Calculated properties

r2SCAN+rVV10 run on Th2N3H (P3m1), (11-22) surface finished: surface energy per unit area = 1.1 J/m^2
r2SCAN+rVV10 run on MgBe2N2 (P-3m1), (0001) surface finished: surface energy per unit area = 1.7 J/m^2
DFT-PBE run on BaCu2Ga (R-3m), (10-14) surface finished: surface energy per unit area = 0.7 J/m^2
DFT-r2SCAN run on Ta3Be2 (P4/mbm), (001) surface finished: surface energy per unit area = 3.1 J/m^2
DFT-r2SCAN run on AgCuO2 (P63/mmc), (21-30) surface finished: surface energy per unit area = 1.0 J/m^2
DFT-r2SCAN run on LaNiSn (Pnma), (101) surface, no spin finished: surface energy per unit area = 0.8 J/m^2
DFT-PBE run on ZrHg(1 0 1) surface (P4/mmm, no. 123) finished: surface energy per unit area = 1.2 J/m^2
DFT-PBE run on SrAg2Si2(1 1 2) surface (I4/mmm, no. 139) finished: surface energy per unit area = 0.8 J/m^2
r2SCAN+rVV10 run on Ba2Ge(1 0 0) surface (Pnma, no. 62) finished: surface energy per unit area = 0.6 J/m^2
DFT-r2SCAN run on CaLa2Cu3Si3(0001) surface (P-6m2, no. 187), another cut finished: surface energy per unit area = 1.2 J/m^2
r2SCAN+rVV10 run on CeP(1 0 0) surface (Fm-3m, no. 225) finished: surface energy per unit area = 1.1 J/m^2
DFT-PBE run on Pt2Be(1 1 0) surface (I4/mcm, no. 140) finished: surface energy per unit area = 1.6 J/m^2
r2SCAN+rVV10 run on NbRuBi(0 0 1) surface (I4/mmm, no. 139) finished: surface energy per unit area = 0.2 J/m^2
r2SCAN+rVV10 run on LaSI (Pbca), (100) surface finished: surface energy per unit area = 0.4 J/m^2
r2SCAN+rVV10 run on Hf2Cd(0 0 1) surface (I4/mmm, no. 139) finished: surface energy per unit area = 1.7 J/m^2
DFT-r2SCAN run on K2SnO3(0 1 1) surface (Pnma, no. 62) finished: surface energy per unit area = 0.4 J/m^2